Computed values

According to harmonic transition-state theory on r²SCAN+rVV10//rev-vdW-DF2, CH2CH(CH)O(ads) → CH2CHO(ads) + CH(ads) on Ir(111) (remark: the same calculation in rev-vdW-DF2 missed its lab check on barriers) has a log10 of the forward rate constant in s⁻¹ (200 °C) of 9.6, a log10 of the forward rate constant in s⁻¹ (300 °C) of 10.2, a log10 of the forward rate constant in s⁻¹ (400 °C) of 10.6 and a log10 of the backward rate constant in s⁻¹ (300 °C, per site at unit coverages) of -2.0.
According to harmonic transition-state theory on RPBE//rev-vdW-DF2, the reaction BC* → B* + C* on Ru/Si-terminated CsCl-type RuSi(110) (remark: the surface itself rearranges) has a log10 of the forward rate constant in s⁻¹ (200 °C) of -1.0, a log10 of the forward rate constant in s⁻¹ (300 °C) of 1.4 and a log10 of the forward rate constant in s⁻¹ (400 °C) of 3.2.
At the harmonic transition-state theory on rev-vdW-DF2 level, the splitting of SiHN(CH3)2* into N(CH3)2* and SiH* on the CoSi2(111) surface with silicon as the outermost layer (remark: this method missed its lab check on barriers) shows a log10 of the forward rate constant in s⁻¹ (200 °C) of 8.5, a log10 of the forward rate constant in s⁻¹ (300 °C) of 9.3, a log10 of the forward rate constant in s⁻¹ (400 °C) of 9.9 and a log10 of the backward rate constant in s⁻¹ (300 °C, per site at unit coverages) of 9.8.
At the harmonic transition-state theory on RPBE//rev-vdW-DF2 level, *Ru(C2H4) → *Ru + *C2H4 on Ru(10-15) (remark: no saddle was found on the path) shows a log10 of the forward rate constant in s⁻¹ (200 °C) of 10.5, a log10 of the forward rate constant in s⁻¹ (300 °C) of 11.1, a log10 of the forward rate constant in s⁻¹ (400 °C) of 11.5 and a log10 of the backward rate constant in s⁻¹ (300 °C, per site at unit coverages) of 10.6.
At the harmonic transition-state theory on optB88-vdW//rev-vdW-DF2 level, the reaction Ti(N(CH3)2)3(Cp)* + H* → Ti(N(CH3)2)3* + CpH* on Al-terminated Al3Ti(110) (remark: the same calculation in rev-vdW-DF2 missed its lab check on barriers; only an estimate, as no saddle converged) shows a log10 of the forward rate constant in s⁻¹ (200 °C, per site at unit coverages) of -5.9, a log10 of the forward rate constant in s⁻¹ (300 °C, per site at unit coverages) of -2.6, a log10 of the forward rate constant in s⁻¹ (400 °C, per site at unit coverages) of -0.4 and a log10 of the backward rate constant in s⁻¹ (300 °C, per site at unit coverages) of -8.2.
At the harmonic transition-state theory on optB88-vdW//rev-vdW-DF2 level, the dissociation of adsorbed HCl into adsorbed Cl and H on Co(0001) (remark: the same calculation in rev-vdW-DF2 missed its lab check on barriers; the path may rise further; only an estimate, as no saddle converged) shows a log10 of the forward rate constant in s⁻¹ (200 °C) of 10.2, a log10 of the forward rate constant in s⁻¹ (300 °C) of 10.4, a log10 of the forward rate constant in s⁻¹ (400 °C) of 10.6, a log10 of the backward rate constant in s⁻¹ (300 °C, per site at unit coverages) of -3.1 and a log10 of the reaction probability per collision from the gas (300 °C) of -1.3.
At the harmonic transition-state theory on optB88-vdW//rev-vdW-DF2 level, the reaction Mo((CH3)3CN)(N(CH3)2)2* → Mo((CH3)3CN)(N(CH3)2)* + N(CH3)2* on Mo(321) (remark: the same calculation in rev-vdW-DF2 missed its lab check on barriers) shows a log10 of the forward rate constant in s⁻¹ (200 °C) of 10.0, a log10 of the forward rate constant in s⁻¹ (300 °C) of 10.5 and a log10 of the forward rate constant in s⁻¹ (400 °C) of 10.9.
According to harmonic transition-state theory on optB88-vdW//rev-vdW-DF2, the reaction Zr(CH2)* → Zr* + CH2* on Si-terminated ZrSi2(021) (axes c < a < b) (remark: the same calculation in rev-vdW-DF2 missed its lab check on barriers) has a log10 of the forward rate constant in s⁻¹ (200 °C) of 4.6, a log10 of the forward rate constant in s⁻¹ (300 °C) of 6.1, a log10 of the forward rate constant in s⁻¹ (400 °C) of 7.1 and a log10 of the backward rate constant in s⁻¹ (300 °C, per site at unit coverages) of 5.2.
At the harmonic transition-state theory on r²SCAN+rVV10//rev-vdW-DF2 level, cyclo[CCCHCHCHCH]* → cyclo[CCCCHCHCH]* + H* on Rh(211) (remark: the same calculation in rev-vdW-DF2 missed its lab check on barriers; the slab's lower magnetic state isn't used) shows a log10 of the forward rate constant in s⁻¹ (200 °C) of 5.1, a log10 of the forward rate constant in s⁻¹ (300 °C) of 6.6, a log10 of the forward rate constant in s⁻¹ (400 °C) of 7.6 and a log10 of the backward rate constant in s⁻¹ (300 °C, per site at unit coverages) of 6.9.
According to harmonic transition-state theory on r²SCAN+rVV10//rev-vdW-DF2, surface decomposition of CHCHCC* to CHCCC* + H* on the Al termination of Al3Ta(110) (remark: the same calculation in rev-vdW-DF2 missed its lab check on barriers; the surface itself rearranges) has a log10 of the forward rate constant in s⁻¹ (200 °C) of -8.3, a log10 of the forward rate constant in s⁻¹ (300 °C) of -4.6, a log10 of the forward rate constant in s⁻¹ (400 °C) of -2.0 and a log10 of the backward rate constant in s⁻¹ (300 °C, per site at unit coverages) of 6.2.
According to harmonic transition-state theory on rev-vdW-DF2, the reaction Mo(NH2)F4* → Mo(NH)F4* + H* on Mo/N-terminated β-Mo2N(001) (remark: this method missed its lab check on barriers) has a log10 of the forward rate constant in s⁻¹ (200 °C) of 1.8, a log10 of the forward rate constant in s⁻¹ (300 °C) of 3.8, a log10 of the forward rate constant in s⁻¹ (400 °C) of 5.2 and a log10 of the backward rate constant in s⁻¹ (300 °C, per site at unit coverages) of 1.6.
According to harmonic transition-state theory on rev-vdW-DF2, the reaction MoO2Cl* → MoO2* + Cl* on Si-terminated tetragonal MoSi2(112) (remark: this method missed its lab check on barriers; the surface itself rearranges) has a log10 of the forward rate constant in s⁻¹ (200 °C) of 8.7, a log10 of the forward rate constant in s⁻¹ (300 °C) of 9.4, a log10 of the forward rate constant in s⁻¹ (400 °C) of 9.8 and a log10 of the backward rate constant in s⁻¹ (300 °C, per site at unit coverages) of 6.8.
According to harmonic transition-state theory on rev-vdW-DF2, the reaction Ti(N(CH3)2)(NH2)* → Ti(N(CH3)2)* + NH2* on N/Ti-terminated TiN(100) (remark: this method missed its lab check on barriers; the saddle has no imaginary mode on a rigid slab) has a log10 of the forward rate constant in s⁻¹ (200 °C) of -9.5, a log10 of the forward rate constant in s⁻¹ (300 °C) of -5.6, a log10 of the forward rate constant in s⁻¹ (400 °C) of -2.9 and a log10 of the backward rate constant in s⁻¹ (300 °C, per site at unit coverages) of 10.5.
According to harmonic transition-state theory on RPBE//rev-vdW-DF2, CHCCCHCHC(a) → CHCHCCCH(a) + C(a), NiSi(111), Ni/Si termination has a log10 of the forward rate constant in s⁻¹ (200 °C) of 0.3, a log10 of the forward rate constant in s⁻¹ (300 °C) of 2.5 and a log10 of the forward rate constant in s⁻¹ (400 °C) of 4.1.
At the harmonic transition-state theory on RPBE//rev-vdW-DF2 level, the reaction NH3* + I* → NH2* + HI* on Al/Ni-terminated NiAl(110) shows a log10 of the forward rate constant in s⁻¹ (200 °C, per site at unit coverages) of -7.9, a log10 of the forward rate constant in s⁻¹ (300 °C, per site at unit coverages) of -4.4, a log10 of the forward rate constant in s⁻¹ (400 °C, per site at unit coverages) of -2.0 and a log10 of the backward rate constant in s⁻¹ (300 °C, per site at unit coverages) of 8.2.
At the harmonic transition-state theory on RPBE//rev-vdW-DF2 level, the reaction MoBr4* + SiH3* → MoBr3* + SiH3Br* on Si-terminated Mo3Si(110) (remark: only an estimate, as no saddle converged) shows a log10 of the forward rate constant in s⁻¹ (200 °C, per site at unit coverages) of 4.9, a log10 of the forward rate constant in s⁻¹ (300 °C, per site at unit coverages) of 6.4, a log10 of the forward rate constant in s⁻¹ (400 °C, per site at unit coverages) of 7.5 and a log10 of the backward rate constant in s⁻¹ (300 °C, per site at unit coverages) of 1.2.
According to harmonic transition-state theory on rev-vdW-DF2, the reaction SiClF3* → SiClF2* + F* on Si-terminated MnP-type RhSi(011) (axes b < a < c) (remark: this method missed its lab check on barriers) has a log10 of the forward rate constant in s⁻¹ (200 °C) of 4.5, a log10 of the forward rate constant in s⁻¹ (300 °C) of 5.9, a log10 of the forward rate constant in s⁻¹ (400 °C) of 6.8, a log10 of the backward rate constant in s⁻¹ (300 °C, per site at unit coverages) of -3.7 and a log10 of the reaction probability per collision from the gas (300 °C) of -7.5.
According to harmonic transition-state theory on r²SCAN+rVV10//rev-vdW-DF2, the reaction Al(C2H5)(hfac)* → Al(C2H5)* + hfac* on Al-terminated θ-CuAl2(001) (hfac: hexafluoroacetylacetonate) (remark: the same calculation in rev-vdW-DF2 missed its lab check on barriers; no saddle was found on the path) has a log10 of the forward rate constant in s⁻¹ (200 °C) of 1.3, a log10 of the forward rate constant in s⁻¹ (300 °C) of 3.6 and a log10 of the forward rate constant in s⁻¹ (400 °C) of 5.3.
According to harmonic transition-state theory on optB88-vdW//rev-vdW-DF2, the reaction Al(CH3CH(CH3)O)(N(CH3)2)2* → Al(N(CH3)2)2* + CH3CH(CH3)O* on Al-terminated γ-TiAl(110) (remark: the same calculation in rev-vdW-DF2 missed its lab check on barriers) has a log10 of the forward rate constant in s⁻¹ (200 °C) of 5.9, a log10 of the forward rate constant in s⁻¹ (300 °C) of 7.3, a log10 of the forward rate constant in s⁻¹ (400 °C) of 8.2, a log10 of the backward rate constant in s⁻¹ (300 °C, per site at unit coverages) of 6.5 and a log10 of the reaction probability per collision from the gas (300 °C) of 0.0.
According to harmonic transition-state theory on RPBE//rev-vdW-DF2, CHNH2* → CNH2* + H* on Cu(111) has a log10 of the forward rate constant in s⁻¹ (200 °C) of 4.6, a log10 of the forward rate constant in s⁻¹ (300 °C) of 6.1, a log10 of the forward rate constant in s⁻¹ (400 °C) of 7.1 and a log10 of the backward rate constant in s⁻¹ (300 °C, per site at unit coverages) of 7.3.
At the harmonic transition-state theory on rev-vdW-DF2 level, CH2CH2OH* → CH2CHOH* + H* on Pt(111) (remark: this method missed its lab check on barriers) shows a log10 of the forward rate constant in s⁻¹ (200 °C) of 10.2, a log10 of the forward rate constant in s⁻¹ (300 °C) of 10.8, a log10 of the forward rate constant in s⁻¹ (400 °C) of 11.2 and a log10 of the backward rate constant in s⁻¹ (300 °C, per site at unit coverages) of 6.0.
According to harmonic transition-state theory on RPBE//rev-vdW-DF2, decomposition of adsorbed Al(CH3)BrCl to adsorbed AlBrCl and adsorbed CH3 on Al/Sc-terminated Al3Sc(111) has a log10 of the forward rate constant in s⁻¹ (200 °C) of 2.5, a log10 of the forward rate constant in s⁻¹ (300 °C) of 4.2, a log10 of the forward rate constant in s⁻¹ (400 °C) of 5.4, a log10 of the backward rate constant in s⁻¹ (300 °C, per site at unit coverages) of 7.3 and a log10 of the reaction probability per collision from the gas (300 °C) of -5.5.
According to harmonic transition-state theory on r²SCAN+rVV10//rev-vdW-DF2, the CH3N(C)CH2* + O* → CH3N(C)CH* + OH* step on the (111) surface of Ni (remark: the same calculation in rev-vdW-DF2 missed its lab check on barriers) has a log10 of the forward rate constant in s⁻¹ (200 °C, per site at unit coverages) of -0.7, a log10 of the forward rate constant in s⁻¹ (300 °C, per site at unit coverages) of 1.8, a log10 of the forward rate constant in s⁻¹ (400 °C, per site at unit coverages) of 3.6 and a log10 of the backward rate constant in s⁻¹ (300 °C, per site at unit coverages) of 2.0.
According to harmonic transition-state theory on RPBE//rev-vdW-DF2, surface decomposition of CH2NH* to CHNH* + H* on the Si termination of NbSi2(10-12) has a log10 of the forward rate constant in s⁻¹ (200 °C) of 6.0, a log10 of the forward rate constant in s⁻¹ (300 °C) of 7.2, a log10 of the forward rate constant in s⁻¹ (400 °C) of 8.1, a log10 of the backward rate constant in s⁻¹ (300 °C, per site at unit coverages) of 6.7 and a log10 of the reaction probability per collision from the gas (300 °C) of -1.4.